| formula | case | functional | remark | ⁷¹Ga quadrupole coupling constant (C_Q) [MHz] |
|---|---|---|---|---|
| underdense amorphous InGaZnO$_4$ of density 5.24 g/cm³ | Ga atom (bonded to 3 O and 1 H; to 4 O without the defect; 1.78 Å from the defect) at an O vacancy holding one H (charge +1; as H on metal; the missing O was bonded to 2 Ga and 2 Zn; nearest metals Ga at 1.8 Å, Ga at 1.9 Å, Zn at 2.6 Å, Zn at 3.3 Å and Zn at 3.6 Å) | LAK on r2SCAN geometries | such values missed their lab check; a learned potential made the glass | 28.5 |